Simulation summary

W [#229], ordered substitutional alloy with Au occupying 1/16 of the W sites, neutral W15Au cell of symmetry Pm-3m by r2SCAN (remark: good to about 1 Å³) => volume difference from the pure host crystal per gold atom 1.7 Å3